Crystal; Symmetry; Case; Method; Remark; Result
Mg8B5N10I; Imma, #74; V_N, site 16j at 0.14 0.04 0.65; r²SCAN with HSE06 band edges; further charges may be stable; "(+1/0) defect level above the top of the valence band 2.97 eV; (+1/0) defect level below the bottom of the conduction band 0.96 eV"
ordered chalcopyrite zinc tin phosphide; -; Sn_Zn; r²SCAN with HSE06 band edges; -; "(+2/+1) defect level above the top of the valence band 1.38 eV; (+2/+1) defect level below the bottom of the conduction band 0.29 eV; (+1/0) defect level above the top of the valence band 1.44 eV; (+1/0) defect level below the bottom of the conduction band 0.23 eV"
ordered ZnSe0.8S0.2; R3m, #160; S_Zn, site 3a at 0 0 0.6; DD-RSH-CAM; -; "(+2/+1) defect level above the top of the valence band 0.19 eV; (+2/+1) defect level below the bottom of the conduction band 2.89 eV; (+1/0) defect level above the top of the valence band 0.74 eV; (+1/0) defect level below the bottom of the conduction band 2.33 eV; (0/-1) defect level above the top of the valence band 2.07 eV; (0/-1) defect level below the bottom of the conduction band 1.01 eV"
monoclinic rubidium tantalate; -; vanadium replacing Ta, site 4i at 0.26 0 0.7; HSE06; -; "(-1/-2) defect level above the top of the valence band 4.44 eV; (-1/-2) defect level below the bottom of the conduction band 0.69 eV"